Simulation summary

## Zn<sub>2</sub>SnSiO<sub>6</sub> [R3, No. 146]
RS-DDH results
calculated E<sub>g</sub>^dir: 4.763 eV